Q: What does r2SCAN+U give for Cu₅Cr₂TiO₈ in C2/m?
A: The shear modulus is 43 GPa and the modulus of elasticity in tension is 118 GPa.

Q: What does r2SCAN give for Fe₆NiRh₄Ga in P4/mmm?
A: The volume per atom is 12.8 Å^3/atom.

Q: What does r2SCAN give for BaAu₂SiS₄ in P422?
A: The theoretical bandgap energy is 1.09 eV.

Q: What does r2SCAN+U give for cobalt(III) oxide in R3̄c?
A: The volume per atom is 8.5 Å^3/atom.

Q: What does r2SCAN give for TaSb in Pnma?
A: The volume per atom is 21.2 Å^3/atom.

Q: What does r2SCAN+rVV10 give for the (001) surface of MnNBr in Pmmn?
A: The E_surf is 0.15 J m⁻².

Task: estimate the the learned potential PET-MAD, at its own relaxed structure and not DFT's result for Hf3O4 in P63/m.
Answer: V0 (MLIP-relaxed structure) 14.35 Å^3/atom, formation energy from a machine learning potential at its own optimized geometries -2.664 eV atom⁻¹ and energy relative to competing phases from a machine-learning potential at its own optimized geometries 611 meV per atom

Task: estimate the r2SCAN result for V₃Mn₃C in Fd3̄m.
Answer: calculated density 6.58 g/cm3, energy relative to competing phases 133 meV per atom, E_coh 4.67 eV atom⁻¹ and total density of states (TDOS) at EF 0.51 per eV per atom

Task: estimate the r2SCAN result for Nb3NiSi2 in P21/m.
Answer: formation energy per atom -0.69 eV atom⁻¹

Task: estimate the r2SCAN result for Cs₅Ge₂TeS₆ in P1̄.
Answer: calculated density 3.59 g/cm3, energy relative to competing phases 12 meV per atom and E_coh 3.35 eV atom⁻¹

Task: estimate the r2SCAN result for Mg2Ta7V2Be32C26 in R3m.
Answer: formation energy per atom -0.34 eV atom⁻¹

Task: estimate the r2SCAN+rVV10 result for SrHgSn in F4̄3m.
Answer: formation energy per atom -0.59 eV atom⁻¹

Q: What does HSE06 give for CaNiScO₄ in P2₁/c?
A: The largest site-resolved magnetic moment is 1.66 μB, the magnetization is 0.00 T and the min(E_non-FM) − EFM is -2 meV per magnetic atom.

Q: What does r2SCAN+U give for BeMnO₂ in Pna2₁?
A: The calculated density is 4.17 g/cm3 and the energy relative to competing phases is 49 meV per atom.

Task: estimate the HSE06 result for Ag₆Au₂Te₃S in C2.
Answer: theoretical bandgap energy 0.69 eV

Task: estimate the HSE06 result for Fe2VO5 in Cc.
Answer: average altermagnetic spin splitting (HSE06) 0.049 eV

Q: What does HSE06+D3 give for Cr₂SnTe₅ in P2₁/m (remark: the magnetic order is undecided)?
A: The largest site-resolved magnetic moment is 3.39 μB, the magnetization is 0.01 T and the min(E_non-FM) − EFM is -1 meV per magnetic atom.

Q: What does r2SCAN give for the (110) surface of Au2NbSbO6 in C2/m?
A: The E_surf is 0.65 J m⁻².

Q: What does r2SCAN give for fluorite-type cobalt disilicide?
A: The bulk modulus B is 198 GPa.
Experiment gives CoSi2 (Fm-3m) a bulk modulus of 158 GPa (298 K, 660 Å film on Si(100), from fitted C11 and C12, Brillouin scattering).

Task: estimate the r2SCAN+rVV10 result for LuAl₃O₆ in P2₁/c.
Answer: volume per atom 9.4 Å^3/atom

Q: What does r2SCAN+U give for V3(PO4)2 in Cmce?
A: The largest site-resolved magnetic moment is 2.23 μB, the magnetization is 0.00 T and the min(E_non-FM) − EFM is -241 meV per magnetic atom.

Q: What does HSE06 give for CdCr₂SeS₃ in Imm2?
A: The magnetization M is 0.86 μ_B/atom.

Q: What does r2SCAN give for NiIr₆Ge₁₄ in Im3̄m?
A: The calculated density is 11.06 g/cm3, the energy relative to competing phases is 99 meV per atom, the E_coh is 5.00 eV atom⁻¹ and the total density of states (TDOS) at EF is 0.07 per eV per atom.

Task: estimate the r2SCAN+rVV10 result for Co₅SiP₂ in P1 (remark: the magnetic order is undecided).
Answer: magnetization M 0.06 μ_B/atom